Simulation summary

A lanthanum substitutional on zirconium (La_Zr) in m-ZrO2 (charge +2, spin 3/2, about C1 symmetry, nucleus: Zr with 7 O at 2.01 to 2.35 Å, 6.66 Å from the atom with the most spin) was studied in r2SCAN on HSE06 geometries (remark: a lower, rearranged state exists), where its ⁹¹Zr nuclear quadrupole coupling constant (NQCC) equals -42.9 MHz and its spin-up minus spin-down electron count in the atom's Voronoi cell equals -0.013 electrons.